Simulation summary

Calculations on GaAlSb2 (space group P-4m2) (+2% uniaxial strain along [110]) with LDA yield a ΔE vs. the undeformed cell of 2.224 meV atom⁻¹ and a uniaxial stress (tension positive) of 1.287 GPa.
Calculations on cubic perovskite PbGeO3 (+1% [001] uniaxial strain) with HSE06 yield a theoretical band gap of 0.84 eV. Measurements on PbGeO3 (phase not stated) find an optical gap of 3.94 eV (powder, nanostructure, flower-like microstructures of nanorods 100-300 nm wide, optical absorption edge).
Calculations on Cd3SeTe2 (space group C2, no. 5) (ε_biax = +3% in the (001) plane, all other strains zero) with r²SCAN+D4 yield a theoretical minimum direct energy gap of 0.346 eV.
Calculations on ordered AlIn0.5Ga0.5O3 (space group R3, no. 146) with MACE-MPA-0 (machine-learned potential) yield an elastic stiffness constant C44 of 85.74 GPa, a ν (Hill average) of 0.291, a polycrystalline longitudinal elastic wave velocity vl of 7.628 km s⁻¹, an isotropic aggregate VS of 4.140 km s⁻¹ and a Debye temperature derived from elastic moduli of 637.3 K.
With PBE, we obtain for In4V2O7 (space group P-3m1) a volume per atom of 18.4 A^3/atom.
Calculations on PdPtF8 (space group C2, no. 5) (uniaxial ε_[100] = +1%, ε⊥ = 0) with PET-MAD-S 1.6 (machine-learned potential) yield a ΔE vs. the undeformed cell of 0.233 meV atom⁻¹ and a uniaxial stress (tension positive) of 0.583 GPa.
Calculations on Sn3ZrO8 (space group P2, no. 3) (constrained to the Sn3GeO8 lattice) with PBEsol yield a theoretical minimum direct energy gap of 2.900 eV.
With r2SCAN, we obtain for Ge2SeTe (space group Pmn21) (+3.38% shear strain between [001] and [010]) a hole effective mass mh* harmonically averaged over directions of 0.207 m₀.